Calculated properties

With TASK on r2SCAN+rVV10 geometries, we obtain for hexagonal 2H-MoS₂ (P63/mmc) with S sites 2.08% occupied by I (7.7×10²⁰ dopants/cm³) (ordered uncharged dopants in a bulk layered crystal, r2SCAN+rVV10-optimized lattice of the undoped material, spin-orbit effects ignored) (remark: not checked against measurements; its carriers are neither clearly free nor bound) a magnetic moment per dopant atom of 0.88 Bohr magnetons, a μ(I) of 0.05 Bohr magnetons and a magnetic moment on the ligands of I of 0.71 Bohr magnetons. With LAK on r2SCAN geometries, we obtain for Sn-substituted AlAs (F-43m, 1.56% Sn occupancy on the Al site, 3.4×10²⁰ cm⁻³) (neutral dopants in a periodic supercell, undoped r2SCAN lattice parameters, without SOC) (remark: not checked against measurements; its carriers are neither clearly free nor bound) a magnetic moment per dopant atom of 0.13 Bohr magnetons, a μ(Sn) of 0.02 Bohr magnetons and a magnetic moment on the ligands of Sn of 0.03 Bohr magnetons. With DD-r2SCAN + one-dimensional multiphonon theory with HSE06 coupling, we obtain for Taᵢ in α-aluminum oxide (R-3c, no. 167) (total magnetic moment 1 μB for q = 0 and 2 μB for q = -1, metastable configuration at q = 0) (remark: one charge is never the lowest (negative U); the spin is unsure; one vibration describes it poorly; the carrier changes its orbital on the way; from an extrapolated curve; such values missed their lab check badly, and real capture can be far faster) a direct MPE electron capture cross section at 300 K (initial charge 0) of 1.8e-16 cm². Calculations on SiH₃Cl* → SiH₃* + Cl* over Si-terminated CoSi₂(111) in the presence of 3.6 CO per nm² (1.12 nm² of surface per periodic cell) with harmonic transition-state theory on RPBE//rev-vdW-DF2 yield a log10 of the reverse reaction rate per site in s⁻¹ at unit coverages and 300 °C of 1.1 and a log10(reaction probability per collision from the gas) at 300 °C, site blocking by the layer ignored of -15.2. Calculations on an O atom (bonded to 3 In; to 4 In without the defect; 2.77 Å from the defect) at an O vacancy holding one H (charge +1; as H on metal; the missing O was bonded to 4 In; nearest metals In at 1.9 Å, In at 2.3 Å, In at 2.6 Å, In at 2.8 Å and In at 3.3 Å) in amorphous indium-gallium oxide (3:1 In:Ga) with HSE06 on r2SCAN geometries (remark: such values missed their lab check; a learned potential made the glass) yield an oxygen-17 quadrupolar coupling C_Q of 4.59 MHz. Calculations on a Si atom (bonded to 3 O at 1.63 to 1.64 Å and 1 Si at 2.33 Å; 1.3 Å from the defect's centre; 5.2 Å into the amorphous SiO2 from the interface) at an O vacancy (charge 0; 5.8 Å into the amorphous SiO2 from the interface) in a stack of orthorhombic Hf0.5Zr0.5O2(100) on amorphous SiO2 with HSE06 ΔSCF (remark: atoms' shifts narrowly missed their lab check; one small model of the interface; the alloy is an ordered stand-in; the frozen core made Si's shifts 12% too large in test molecules) yield a ΔBE(Si 2p) vs. the interior mean of defect-free amorphous SiO₂ of -0.79 eV. Calculations on N on O's site near the interface of SiO2 on Si(001) (z = 0.5 Å into a-SiO₂ (z = 0 at interface 2), bonding neighbors: 2 Si) with r2SCAN (remark: one site in one model; one charge is only metastable; includes a wider rearrangement of the stack; the same calculation in HSE06 missed its lab check) yield a trap energy E_T − E_V for the +1/0 transition, referenced to the Si valence band of -1.32 eV. With r2SCAN, we obtain for an O atom (bonded to 2 In and 2 Ga; 3.09 Å from the defect) at an O vacancy holding one H (charge +1; as H on metal; the missing O was bonded to 3 In; nearest metals In at 2.0 Å, In at 2.1 Å, In at 2.3 Å, Zn at 2.8 Å and Ga at 3.3 Å) in non-crystalline In–Ga–Zn oxide with [In]:[Ga]:[Zn] = 3:1:1 (remark: not checked against measurements; a learned potential made the glass; includes a lasting rearrangement of the glass; without the cell's charged background, about 0.2 eV higher per unit of positive charge; with the core hole its sign may differ) an initial-state contribution to the O 1s binding energy shift from the average over O atoms in the defect-free film of 0.19 eV and an initial-state contribution to the O 1s binding energy shift, referenced to the same atom with no defect present of -0.15 eV. With HSE06, we obtain for Al_Sn in cassiterite (stannic oxide) (net magnetization 2 μB (q = +1), 1 μB (q = 0)) (remark: the carrier moves to other atoms on the way, and a lower barrier may exist; from an extrapolated curve; such barriers missed their lab check, and real ones can be far lower) an E_b (Marcus), electron capture, q = +1 of 0.50 eV. Calculations on the band of the S-H stretch of hydrogen-bonded SH2 bonded to Zn (the higher in wavenumber of 2 such; one mode per cell) at the reacting site after the step S-H* + SiMe3(NMe2) → S-SiMe3* + HNMe2 on zinc-blende ZnS(110), with one H2S for each top Zn, a third of them split into SH and H (1.2 nm² cell) with PBEsol (remark: not checked against measurements; the product may have lower forms; rough, from few k-points) yield an I_IR per cell (in-plane, x + y) of 4100 km/mol. With rev-vdW-DF2, we obtain for Nb in place of one Al atom in the top plane of the Al-terminated NiAl(100) surface (remark: this method missed its lab check on pure metals) a segregation energy E_seg with respect to the same type of site at a depth of 5.7 Å (negative if this site is favoured) of -0.34 eV. Calculations on SiH₂I₂ on the Si-terminated (112) surface of tetragonal MoSi₂ bearing 4.0 N(CH₃)₂ species per nm² (1.24 nm² of surface per periodic cell) with RPBE//rev-vdW-DF2 (remark: the same calculation in rev-vdW-DF2 missed its lab check on clean surfaces) yield an energy of adsorption (negative = exothermic) of 0.22 eV and a ΔE_ads relative to the clean surface (positive = weaker adsorption) of 0.04 eV. Calculations on polar orthorhombic (Pca21) ZrO2 with Ge on 3.12% of the cation sites and Sn on 3.12% of the cation sites (stress-free, one quasi-random Zr30GeSnO64 cell, uniform polarization reversal with the polar and spacer layers swapping roles) with PBEsol (remark: not checked against measurements) yield a switching barrier E_b of 26.2 meV per formula unit, an energy of the polarization-reversed state with respect to the starting state, for a fixed dopant arrangement of 0.9 meV per formula unit and a P_sp (half the switching charge along c) of 48.6 μC cm⁻². Calculations on rock salt ZnO with Na on 16.7% of the cation sites and Y on 16.7% of the cation sites (stress-free, one quasi-random Zn32Na8Y8O48 cell) with LDA (remark: the same calculation in r2SCAN+rVV10 missed its lab check) yield a total energy relative to the wurtzite structure of -3.3 meV per formula unit. Calculations on the Mg_Hf–W_Hf pair in ordered Hf₀.₅Zr₀.₅O₂ (Pc, no. 7) (polar orthorhombic phase, Hf and Zr in alternate (001) planes, charge -1, spin 1/2, about C1 symmetry, nucleus: Mg with 6 O at 2.07 to 2.26 Å, part of the defect, 3.64 Å from the atom with the most spin) with r2SCAN on HSE06 geometries (remark: the sign means little, as η is near 1) yield a ²⁵Mg NQCC of -4.71 MHz. With r2SCAN, we obtain for the (100) surface of ScN (Fm-3m) (15.7 Å slab, relaxed in the 1×1 cell, cut between atomic planes 2.25 Å apart, with Sc and N outermost on both sides) (remark: may be a surface state) an ionization potential (IP) of the highest occupied state of 3.69 eV. Calculations on the etch step (*Ge)GeCl3 + Br(g) → *Ge• + GeBrCl3(g) (Br• breaking the last Ge-Ge back bond; once the site has reacted with 2 Cl2) on mono-Cl-terminated Ge(100)-(2×1) (one Cl bonded to each dimer atom) (simulation cell with a 1.28 nm² cross-section parallel to the surface) with r2SCAN+rVV10 (remark: this method missed its lab check on barriers; includes the strain of a crowded layer; semilocal DFT tends to lower or remove radicals' barriers) yield a barrier height measured from the adsorbed state of 0.45 eV and a reverse activation energy from the adsorbed products of 3.19 eV. Calculations on the C_O–Nb_Zr pair in monoclinic zirconium dioxide (global-minimum configuration found for each charge state) with r2SCAN (remark: not checked against measurements) yield a relaxation volume of the defect with charge +3, electron chemical potential at the VBM of 0.1 Å3, a relaxation volume ΔV_rel of the +3 charge state, Fermi energy at the conduction band edge of 0.4 Å3, a sensitivity of the defect formation energy to biaxial tensile strain in the (001) plane, charge state +3, electron chemical potential at the VBM of 24 meV/% and a strain sensitivity of the charged-state formation energy at the VBM, q = +3, uniaxial tensile stress along [100], signed per unit tensile strain of 36 meV/%. With HSE06, we obtain for an AsGaIn≡As• centre near the interface of Al₂O₃ on As-terminated In₀.₅Ga₀.₅As(001) (1.4 Å into the In0.5Ga0.5As from interface 2, the lower As-terminated (001) face of In0.5Ga0.5As against Al2O3, total charge 0, reaction: As-H + H2O → As-OH + H2) (remark: one path at one site in one model; an end point may not be fully relaxed; may include a change elsewhere in the stack; more than one step, with one saddle converged; not checked against measurements) an E_TS − [E(neutral passivated site) + E(H₂O, gas)] of 1.35 eV. With HSE06 on r2SCAN geometries, we obtain for an O atom (bonded to 1 In and 3 Zn; 3.97 Å from the defect) at interstitial H (charge +1; as a hydroxyl; nearest metals Zn at 2.4 Å, Zn at 2.5 Å, Zn at 2.6 Å, In at 2.7 Å and Zn at 3.0 Å) in amorphous indium-zinc oxide (1:2 In:Zn) (remark: such values missed their lab check; a learned potential made the glass) an oxygen-17 quadrupolar coupling C_Q of 2.77 MHz. Calculations on a Ga atom (neighbours O at 1.86, 1.87, 1.91 and 2.19 Å; H at 1.66 Å; nearest metal Zn at 3.03 Å; 1.66 Å from the defect) at an O vacancy holding one H (charge -1; as H on metal; the missing O was bonded to 2 In and 1 Zn; nearest metals In at 1.8 Å, In at 1.9 Å, Zn at 2.2 Å, Ga at 2.8 Å and Ga at 3.0 Å) in amorphous-phase InGaZnO₄ with LAK ΔSCF on r2SCAN geometries (remark: not checked against measurements; a learned potential made the glass; the structure isn't a minimum in HSE06; it may ionize in a larger cell; metals trap two of the electrons, and in HSE06 such forms are almost never as stable as charge +1; without the cell's charged background, about 0.2 eV higher per unit of positive charge) yield a XPS chemical shift ΔE_b of the Ga 2p level relative to its mean in the defect-free film of -0.05 eV. With HSE06, we obtain for carbon substituting for oxygen together with added hydrogen near the amorphous Al₂O₃/amorphous InGaZnO₄ interface (d_int = 6.3 Å (in a-InGaZnO₄, from interface #2)) (remark: one site in one model; one charge is only metastable; the passivant doesn't stay bonded at the defect; the defect moves or rebonds away from this site; includes a wider rearrangement of the stack; an unsure charge correction; its depth differs with its charge; this method missed its lab check) an E_t − E_v (+7/+5), a-InGaZnO₄ of 4.58 eV. With harmonic transition-state theory on optB88-vdW//rev-vdW-DF2, we obtain for *MoO₂I₂ → *MoO₂I + *I on Mo(321) predosed with hydrogen to 10.8 atoms nm⁻² (1.11 nm² of surface per periodic cell) (remark: the same calculation in rev-vdW-DF2 missed its lab check on clean surfaces' barriers; the layer rearranges into a higher form than its reference, and a lower one may exist; it may split as it lands; may be too fast, as any rise to the separated fragments isn't counted) a decadic logarithm of the forward rate coefficient in s⁻¹ at 200 °C of 11.1, a decadic logarithm of the forward rate coefficient in s⁻¹ at 300 °C of 11.4 and a decadic logarithm of the forward rate coefficient in s⁻¹ at 400 °C of 11.6. With HSE06, we obtain for the N_O–Ta_Hf pair in baddeleyite-type hafnia (at the O site with 3 Hf neighbors (average distance 2.08 Å), spin moment 1 μB in the +3 charge state and 0 μB in the +2 charge state, with the +2 charge state in a metastable structure) (remark: one charge is never the lowest (negative U); the pair isn't bound at some charges; such energies were too low in their lab check) a vertical optical emission energy, conduction band to defect, charge +3 before capture of 2.65 eV and an optical ionization energy (vertical) for electron detrapping from charge +2 of 5.25 eV. Calculations on P_Al in wurtzite aluminum nitride (total magnetic moment 1 μB for q = +1 and 0 μB for q = 0, metastable configuration at q = 0) with DD-r2SCAN (remark: one charge is never the lowest (negative U); one vibration describes it poorly; such values missed their lab check) yield a Huang-Rhys parameter for charge state +1, from the relaxed geometry of charge state 0 of 39, an effective harmonic phonon energy of the q = +1 potential energy curve in the +1/0 configuration coordinate diagram of 52 meV, a Huang-Rhys parameter for charge state 0, from the relaxed geometry of charge state +1 of 51, an effective harmonic phonon energy of the q = 0 potential energy curve in the +1/0 configuration coordinate diagram of 45 meV and a luminescence band width at 0 K for capture of a hole by the defect with charge 0 of 0.55 eV. With RPBE, we obtain for W-site Co at the symmetric tilt grain boundary with (112) boundary plane and [1-10] tilt axis in C11b WSi₂ (area per solute atom of 0.82 nm²) (remark: not checked against measurements) a solute segregation energy to the energetically preferred site from a substitutional site in bulk WSi₂ (negative if bound) of -0.56 eV. Calculations on the O_N–Vac_N pair in beta-silicon nitride (on N bonded to 3 Si at 1.73 Å on average and N bonded to 3 Si at 1.74 Å on average, magnetization 1 μB per cell at charge -1 and 0 μB per cell at charge -2) with HISS (remark: this method missed its lab check) yield a (−/2−) level relative to the valence band maximum of 4.86 eV and a (−/2−) level's depth below the conduction band minimum of 1.77 eV. Calculations on the gas-phase dissociation Cu(nacnac)(N2) → Cu(N2) + nacnac (nacnac: N,N'-dimethyl-2,4-pentanediiminato) with r2SCAN-D4//ωB97X-D3(BJ) (remark: not checked against measurements; a ligand is only loosely held, with no true bond) yield a dissociation energy at 0 K of 4.59 eV. Calculations on the reaction Ir(MeCp)(chd)* → Ir(chd)* + (MeCp)* on Ir(111) precovered with 5.6 CO per nm² (1.61 nm² cell, chd: 1,3-cyclohexadiene) with rev-vdW-DF2 (remark: DFT didn't follow the whole path) yield an Ir-C separation at the saddle point for the dissociating bond of 2.14 Å, an abs(ν_imag) at the TS, rigid slab of 81 1/cm, a net atomic Bader charges summed over the adsorbate in the transition state of 0.63 e and a ΔE_ZPE‡ for the forward reaction of -0.03 eV. Calculations on the P_Te–Vac_Te pair in cubic zinc telluride (F-43m, no. 216) (Cs-symmetric defect, net charge +1) with PBEsol at r2SCAN's lattice yield an average P–Zn bond length (4 bonds of the defect P, 64-site supercell, single k-point) of 2.317 Å. With TASK on r2SCAN geometries, we obtain for GaP (F-43m) with Zn on 1.56% of the Ga sites (3.9×10²⁰ cm⁻³) (periodic array of neutral dopants, at the undoped r2SCAN lattice, no spin-orbit coupling) (remark: not checked against measurements) a hole–dopant scattering potential (rms matrix element × cell volume) for states 0.50 Å⁻¹ apart and 0.20 eV from the band edge of 39 eV Å³. Calculations on an In atom (bonded to 5 O; 3.04 Å from the defect) at interstitial H (charge +1; as a hydroxyl; nearest metals In at 2.5 Å, In at 2.6 Å, Zn at 2.7 Å, In at 2.8 Å and Zn at 2.9 Å) in amorphous indium-zinc oxide (2:1 In:Zn) with HSE06 on r2SCAN geometries (remark: such values missed their lab check, which had only other elements; a learned potential made the glass; the sign means little, as η is near 1) yield a ¹¹⁵In NMR quadrupolar coupling parameter C_Q of -120 MHz.